Task: estimate the DFT-r2SCAN result for a thin film exposing the (100) face of Zr2Ge (~10 Å thick, outermost Zr replaced by Ti) (remark: doubtful).
Answer: work function Φ 3.78 eV